Calculated properties

Q: What does r2SCAN+rVV10 give for Cs2AgNbTe4 [C2, no. 5]?
A: The formation energy is -0.8 eV per atom.

Task: estimate the r2SCAN+rVV10 result for In7As5S3 [R3m].
Answer: density 5.07 g/cm³, energy above competing phases 39 meV/atom and cohesive energy 3.33 eV/atom

Q: What does Boltzmann equation in the hybrid HSE06 give for Sn2Ge [P4_32_12, no. 96] (temperature: 300)?
A: The mean lattice thermal conductivity at 300 K by the Boltzmann equation in HSE06 is 6.18 W/(m K), the lattice thermal conductivity in its worst direction at 300 K by the Boltzmann equation in HSE06 is 4.36 W/(m K), the ratio of the best direction's lattice thermal conductivity to the worst's at 300 K by the Boltzmann equation in HSE06 is 1.63, the mean width of the phonons, as a share of their frequency, in HSE06 at 300 K is 1.1 % and the share of the lattice thermal conductivity that is tunnelling between modes in HSE06 at 300 K is 1.00 %.

Task: estimate the HSE06 hybrid DFT result for Sn23O44 [C2/m, no. 12].
Answer: computed band gap 1.0 eV

Task: estimate the strained cells' levels (r2SCAN, without spin-orbit coupling) result for PbSnS2 [P2_1/c, no. 14] (temperature: 600, bands: hse06, carriers: electrons, doping: 19).
Answer: electrons' deformation potential 2.2 eV

Q: What does r2SCAN meta-GGA give for the (111) surface of Nb3W [Fm-3m]?
A: The surface energy is 2.8 J/m².

Task: estimate the r2SCAN meta-GGA result for Mg2Zr7O16 (12-2) [P-1, no. 2].
Answer: surface energy 1.1 J/m²

Q: What does r2SCAN meta-GGA give for Ba2InAsO6 [Fm-3m, no. 225]?
A: The magnetic moment is 0.0 μB per atom.

Q: What does r2SCAN+rVV10 give for As2Se3 (diarsenic triselenide) [C2, no. 5]?
A: The shear modulus is 12 GPa and the Young's modulus is 29 GPa.
As measured, As2Se3 (amorphous) has a shear modulus of 6.87 GPa (glass, listed for glass transition range). As measured, As2Se3 (amorphous, glass) has a Young's modulus of 18.3 GPa.

Q: What does r2SCAN meta-GGA give for BaCa8Pd [P-31m, no. 162]?
A: The volume is 42 Å³ per atom.

Q: What does r2SCAN+rVV10 give for Zn2AsN3 [Cmc2_1, no. 36]?
A: The volume is 11 Å³ per atom.

Q: What does r2SCAN+rVV10 give for Ca3PbS4 [I4/mmm, no. 139] (remark: or more)?
A: The hole mass in the heaviest direction is 50 mₑ.

Task: estimate the r2SCAN meta-GGA result for Nb6InSb (312) [Pm-3, no. 200].
Answer: surface energy 2.1 J/m²

Q: What does r2SCAN meta-GGA give for GeNb2N4 [P4_12_12, no. 92]?
A: The formation energy is -0.8 eV per atom.

Task: estimate the r2SCAN meta-GGA result for Fe5RhO9 [P3c1, no. 158].
Answer: volume 10 Å³ per atom

Q: What does r2SCANh give for Zn3ZrTi2N6 [P31m]?
A: The magnetic moment is 0.0 μB per atom.